Calculated properties

formula & symmetry & method & heat of formation [eV per atom] \\
\hline
VFeNiAl & F-43m & r²SCAN & -0.33 \\
ScTi4Zn5 & P4/mmm & r²SCAN & -0.26 \\
V2Br3Cl3 & P1 & r2SCAN+U+rVV10 & -1.24 \\
Ac$_2$IrHg & R-3m & r²SCAN & -0.69 \\
C8H4ClF3N4 & P212121 & r2SCAN+rVV10 & -0.30 \\
SrAu$_6$Ga & R-3m & r²SCAN & -0.36 \\
Mg4Bi & I4/m & r²SCAN & -0.06 \\
NaMgIn$_2$Br$_5$ & Cmc2$_1$ & r2SCAN+rVV10 & -1.23 \\
Ta$_2$V$_3$Al & R-3m & r²SCAN & -0.17 \\
CoNi$_3$Ir$_2$ & Fddd & r²SCAN & 0.02 \\
MnTh$_3$N$_6$ & Cmc2$_1$ & r²SCAN & -1.42 \\
AuH$_3$SI$_3$ & Pc & r2SCAN+rVV10 & -0.11 \\
Fe4CoPd15 & P4/mmm & r²SCAN & -0.12 \\
Mg$_2$Ag$_5$Au$_5$ & C2/m & r²SCAN & -0.21 \\
CoCrO4 & Pnma & r2SCAN+U & -1.52 \\
NiAl$_6$Ge$_2$ & P-62m & r²SCAN & -0.10 \\